When a (012)-oriented CoSi surface [P2_1/c, No. 14] (treated as non-magnetic) is calculated with r2SCAN, the E_vac − E_F is 4.9 eV. Measurements on CoSi (P213) find a work function of 4.87 eV (polycrystal). We ran r2SCAN on a (10-11)-oriented BiSc2Te surface [P6_3/mmc, No. 194] and found that its E_vac − E_F is 4.0 eV. When a (100)-oriented NiPaSn surface [F-43m, No. 216] is calculated with r2SCAN, the E_vac − E_F is 3.8 eV. We ran r2SCAN on a (110)-oriented half-Heusler AsMnNi surface and found that its E_vac − E_F is 4.4 eV. When the (110) surface of Cr3TeSe2 [Cmcm] is calculated with r2SCAN+rVV10, the E_vac − E_F is 4.5 eV. We ran r2SCAN on a (001)-oriented Au2PdV2 surface [Immm, No. 71] and found that its E_vac − E_F is 5.1 eV. When a (211)-oriented Heusler InPd2Ti surface is calculated with r2SCAN, the E_vac − E_F is 4.2 eV. When a (101)-oriented BNi2 surface [I4/mcm, No. 140] (treated as non-magnetic) is calculated with r2SCAN, the E_vac − E_F is 4.9 eV.